DFT results

r2SCAN+rVV10 run on ordered ZnTe0.5Se0.5 in Cm, #8, neutral V_Zn defect, site 2a at 0.24 0 0.75, Zn-rich finished: unrelaxed formation energy = 3.00 eV, change of net moment = 0.0 μB
r2SCAN with HSE06 band edges run on 3C-SiC in F-43m, #216, W_Si defect finished: emission width at 300 K (hole capture at charge +1) = 0.38 eV
DFT-HSE06 run on GeO2, migration of the Pd interstitial, α-quartz, q = +2 (remark: this method missed its lab check) finished: migration barrier (along [0 0 1]) = 0.86 eV
DFT-r2SCAN run on Zn0.75Ti0.25NiSb in F-43m, #216, random-alloy phase finished: mixing energy = -30.8 meV/atom, interaction parameter = -0.492 eV per shared site, net spin moment = 0.00 μB/atom, density = 7.83 g/cm³, volume above Vegard's law = 0.2 %
DFT-r2SCAN run on Hf2Ag in I4/mmm, dilute Si solute (remark: it replaces Ag) finished: heat of solution at saturation = 1.48 eV, change of volume = -2.9 Å³ per solute atom
DFT-HSE06 run on (001) ordered Ge0.25Si0.75 surface in P-4m2, #115, terminated by Ge over Si, from the bulk band edges finished: ionization potential = 5.09 eV
DFT-r2SCAN run on Bi2TiO5 in Cmc21, (310) surface, ending in O over O, from the bulk band edges finished: electron affinity = 3.98 eV
r2SCAN with HSE06 band edges run on GaAs, Zn_i defect finished: transition level above valence band (+2/+1) = 0.82 eV, transition level below conduction band (+2/+1) = 0.53 eV, transition level above valence band (+1/0) = 1.09 eV, transition level below conduction band (+1/0) = 0.26 eV
DFT-r2SCAN run on Mo2S3 in P21/m, (10-2) surface, ending in S over Mo (out of MoS) and S finished: work function = 4.92 eV
r2SCAN with HSE06 band edges run on BeHgSe2 in Pna21, #33, Li_Be defect (remark: further charges may be stable) finished: unpaired electrons (charge 0) = 1, unpaired electrons (charge -1) = 0.00
r2SCAN with HSE06 band edges run on monoclinic HfO2 in P21/c, interstitial H finished: transition level above valence band (+1/-1) = 3.89 eV, transition level below conduction band (+1/-1) = 1.80 eV
r2SCAN with HSE06 band edges run on brookite (TiO2), Ti_i defect (remark: further charges may be stable) finished: emission width at 300 K (hole capture at charge +3) = 0.50 eV
r2SCAN with HSE06 band edges run on BiBO3 in P21/c, Cl on O's site, site 4e at 0.17 0.62 0.47, in the growth that favours it most (remark: further charges may be stable) finished: formation energy with Fermi level at valence band top (charge +1) = 0.72 eV
r2SCAN with HSE06 band edges run on titanite-type AlCaSiO4F, V_O defect, site 8f at 0.2 0.43 0.91 (remark: further charges may be stable) finished: emission width at 300 K (electron capture at charge +1) = 0.86 eV
DFT-r2SCAN run on (001) SnRhCuS4 surface in Imma, #74, terminated by 2 S over 2 Sn, from the bulk band edges finished: electron affinity = 4.56 eV
DFT-r2SCAN run on (001) Ga2PtTi3 surface in P4/mmm, #123, terminated by Ga over Ti and Ga finished: work function = 4.10 eV
r2SCAN+rVV10 run on (101) ordered CuIn0.5Ga0.5Te2 surface in I-4, #82, terminated by Te over Ga, from the bulk band edges finished: electron affinity = 4.23 eV
DFT-HSE06 run on (10-10) RbCdCO3F surface in P-6m2, #187, terminated by Rb over 2 O, from the bulk band edges finished: electron affinity = 1.11 eV
r2SCAN with HSE06 band edges run on YOF in P21/c, interstitial H, in the growth that favours it most finished: formation energy with Fermi level in mid gap = 1.62 eV
r2SCAN+rVV10 run on Sn3O4 in P21/c, #14, O_Sn + Sn_O antisite pair, charge: 0 (remark: ends as another defect, in which an exchanged atom lies far from the site that it was given) finished: energy to exchange two nearby atoms = 9.61 eV
DFT-HSE06 run on wurtzite GaN in P63mc, Be on Ga's site next to Li on Ga's site (remark: the host may rearrange around Be_Ga–Li_Ga(0)) finished: binding energy (positive if they attract) (between neutral defects) = 1.13 eV
r2SCAN+rVV10 with HSE06 band edges run on In4CdP4Se in R3m, #160, V_P defect, site 3a at 0 0 0.05 (remark: further charges may be stable) finished: transition level above valence band (+3/+1) = 0.15 eV, transition level below conduction band (+3/+1) = 1.10 eV, transition level above valence band (+1/-1) = 1.01 eV, transition level below conduction band (+1/-1) = 0.24 eV
DFT-r2SCAN run on Ba3Au4In4 in Immm, (011) surface, ending in Ba over In and Au finished: work function = 2.53 eV
r2SCAN+rVV10 run on CmI3 in R-3, #148 finished: layer electron affinity = 3.96 eV, layer thickness between outermost nuclei = 3.57 Å, layer strain when freed = 0.5 %, layer spacing in the crystal = 6.97 Å, shortest contact between layers = 4.24 Å